- ZrTe2 in C2/m, no. 12: r2SCAN+rVV10 n(Zr 4d) per atom summed over filled states 3.0, DOS-weighted average of E − E_F over occupied Zr 4d states -2.84 eV, n(Te 5s) per atom summed over filled states 1.8, DOS-weighted average of E − E_F over occupied Te 5s states -11.73 eV, n(Te 5p) per atom summed over filled states 4.3, DOS-weighted average of E − E_F over occupied Te 5p states -3.43 eV
- ScHf2N2 in Immm, no. 71: r2SCAN ħω_p 4.35 eV, v_F,rms 4.76 ×10⁵ m/s, electrical resistivity times electron MFP 13.5 ×10⁻¹⁶ Ω m², minimum unscreened plasma frequency 3.60 eV, largest principal plasma frequency 5.05 eV, resistivity–mean free path product along the best axis 11.2 ×10⁻¹⁶ Ω m²
- V2GaAl2 in C2/c, no. 15: r2SCAN average volume per atom 14.7 Å³/atom
- LiTl2GdCl6 in P-1, 155Gd Mössbauer spectrum: r2SCAN+rVV10 gadolinium isomer shift δ_IS (rel. to source in SmPd3 matrix) 0.51 mm/s, Gd quadrupole interaction eQV_zz 0.73 mm/s, V_zz(Gd) 1.66 ×10²¹ V/m², gadolinium electric field gradient (EFG) asymmetry parameter 0.11